DFT results

HfTe$_{2}$ (space group P-3m1) was studied in optB88-vdW, where its cell volume per atom equals 30.9 Å^3/atom.